Formula, Space group, Case, Method, Remark, Result
CsKAg2O4, C2, -1% biaxial strain in the (001) plane, r2SCAN+D3(BJ), without LO-TO splitting, top optical phonon 598 cm-1
Sn2PtSe3S3, P1, -, DFT (PBEsol), doubtful: it includes the strain energy of another functional's geometry, energy of mixing from Sn2PtSe6 and Sn2PtS6 in the P-31m structure 1.951 meV/atom
Ca2Cl3F, Pmn21, -, PET-MAD-S 1.6 (machine-learned potential), -, elastic Debye temperature 315.8 K
W₃Ru, Pm-3n, -, HSE12s, -, density of states within about 0.2 eV of the Fermi level 0.684 states/eV per atom